First-principles data

HSE06+D3(BJ) predicts that a tellurium substitutional on selenium (Te_Se) (site 3 of 3) in Sb4Se3 [R-3m, rhombohedral] (16.7% Te) has a density of states within about 0.4 eV of the Fermi level of 0.071 states/eV per atom.
DFT (PBEsol) gives a neutral arsenic vacancy (V_As) (4-fold site) in LaCoAs2 [I4/mmm, tetragonal] (32-atom cell) (remark: doubtful: it relaxed to a cell whose proportions differ from the given one's by over 8%) a density of states within about 0.4 eV of the Fermi level of 0.787 states/eV per atom, a net spin moment of the cell of 0.000 μB and a largest spin moment on one atom of 0.000 μB.
r2SCAN meta-GGA gives an oxygen substitutional on boron (O_B) in tetragonal Fe2B (25% O) a density of states within about 0.4 eV of the Fermi level of 0.496 states/eV per atom, a spin polarisation near the Fermi level of -36.08 %, a net spin moment of the cell of 20.87 μB and a largest spin moment on one atom of 2.709 μB.
HSE06 hybrid DFT predicts that a copper substitutional on magnesium (Cu_Mg) in Mg2AuZn3 [R-3m, rhombohedral] (1 in 8) (remark: doubtful) has a density of states within about 0.4 eV of the Fermi level of 0.190 states/eV per atom.
rVV10 predicts that V3CrSe8 [R-3m] has a density of states within about 0.4 eV of the Fermi level of 0.638 states/eV per atom, a spin polarisation near the Fermi level of -17.67 % and a largest spin moment on one atom of 2.264 μB.
HSE06 hybrid DFT predicts that a zirconium substitutional on copper (Zr_Cu) in Heusler TiCu2Al (1 in 16) has a density of states within about 0.4 eV of the Fermi level of 0.388 states/eV per atom.
HISS gives a neutral Zr vacancy in ZrNi4Ga [F-43m] (24-atom cell) a density of states within about 0.4 eV of the Fermi level of 0.490 states/eV per atom.
TM predicts that Ti2Sn3S6Se4 [C2/m, monoclinic] has a density of states within about 0.4 eV of the Fermi level of 0.223 states/eV per atom.